Computed values

With r²SCAN, we obtain for the (100) face of MgLaZn2In (I-4m2) (4.4 Å film) a DOS near E_F (about ±0.2 eV) of 0.957 states/eV per atom.

With r²SCAN, we obtain for the (001) face of La5P4As (Immm) (10.6 Å film) a DOS near E_F (about ±0.2 eV) of 0.256 states/eV per atom.

Calculations on the (001) surface of Mg4In4Sn (I4/mmm) (4.4 Å film) with v2-sregTM yield a DOS near E_F (about ±0.2 eV) of 0.503 states/eV per atom.

Calculations on the (110) face of Au5Cu4Ge (P4/mmm) (8.8 Å film) with PBEsol (remark: doubtful) yield a DOS near E_F (about ±0.2 eV) of 0.298 states/eV per atom.

Calculations on the (001) surface of Ti2ZnO (Cmcm) (6.2 Å film) with PBEsol yield a DOS near E_F (about ±0.2 eV) of 0.849 states/eV per atom.

Calculations on a (110)-oriented film of MgLaNiAl (about 8 Å thick (on the ordered crystal's own axes)) with r²SCAN yield a DOS near E_F (about ±0.2 eV) of 0.689 states/eV per atom.

Calculations on the (010) face of TiW (Cmme) (9.1 Å film) with r²SCAN yield a DOS near E_F (about ±0.2 eV) of 1.320 states/eV per atom.

Calculations on the (11-20) face of Ti2CAs (R-3m) (9.5 Å film) with r²SCAN yield a DOS near E_F (about ±0.2 eV) of 0.471 states/eV per atom.

Calculations on the (110) surface of MgYAuCu (F-43m) (7.1 Å film) with HSE06 (remark: doubtful) yield a DOS near E_F (about ±0.2 eV) of 0.433 states/eV per atom.

With r²SCAN, we obtain for Nb4InC2Se (P-6m2) a DOS near E_F (about ±0.2 eV) of 0.397 states/eV per atom.

Calculations on LaPtRhGe2 (P4/nmm) with WC yield a DOS near E_F (about ±0.2 eV) of 0.472 states/eV per atom.

Calculations on the (100) face of CaCoNiSi2 (I-4m2) (7.7 Å film) with rMS-RPBEl (remark: doubtful: the cells may differ in a second way, such as a distortion that only some of them made, so their differences needn't come from the stated change) yield a DOS near E_F (about ±0.2 eV) of 0.631 states/eV per atom.

Calculations on the (101) face of Ba9In4 (I4/m) (10.8 Å film) with PBEsol yield a DOS near E_F (about ±0.2 eV) of 0.986 states/eV per atom.

With r²SCAN, we obtain for the (110) face of V4W5 (I4/mmm) (13.0 Å film) a DOS near E_F (about ±0.2 eV) of 0.806 states/eV per atom.

With HSE06, we obtain for the (10-10) face of Pt2Pd7 (P-62m) (6.6 Å film) a DOS near E_F (about ±0.2 eV) of 1.166 states/eV per atom.

With PBEsol, we obtain for a (110)-oriented film of Y2RuCo (about 7 Å thick) a DOS near E_F (about ±0.2 eV) of 1.297 states/eV per atom, a spin polarization near the Fermi level of -51.53 % and a maximum site-projected spin moment of 0.898 μB.

With r²SCAN, we obtain for the (001) face of MgY2 (Cmcm) (10.8 Å film) a DOS near E_F (about ±0.2 eV) of 1.391 states/eV per atom.

Calculations on the (100) surface of LaRhPtAl2 (P4/nmm) (6.5 Å film) with r²SCAN (remark: doubtful) yield a DOS near E_F (about ±0.2 eV) of 0.721 states/eV per atom.

Calculations on the (100) face of W2IrRh (I4/mmm) (7.7 Å film) with HSEsol yield a DOS near E_F (about ±0.2 eV) of 0.716 states/eV per atom.

With HSEsol, we obtain for NiAg2Cu4 (R3m) a DOS near E_F (about ±0.2 eV) of 0.306 states/eV per atom.

With HSE06, we obtain for the (100) surface of SrLaGe4 (I-4m2) (4.5 Å film) a DOS near E_F (about ±0.2 eV) of 0.462 states/eV per atom.

With PBEsol, we obtain for a (110)-oriented film of NiCu4 (about 8 Å thick ({210} on the underlying cubic axes)) a DOS near E_F (about ±0.2 eV) of 0.500 states/eV per atom.

Calculations on a (110)-oriented film of ThAu2In (about 12 Å thick, with Hg for the outermost Au) with HSEsol (remark: doubtful) yield a DOS near E_F (about ±0.2 eV) of 0.387 states/eV per atom.

Calculations on TaRuCoGa (F-43m) with HSE06 yield a DOS near E_F (about ±0.2 eV) of 0.243 states/eV per atom, a spin polarization near the Fermi level of 99.91 % and a maximum site-projected spin moment of 1.487 μB.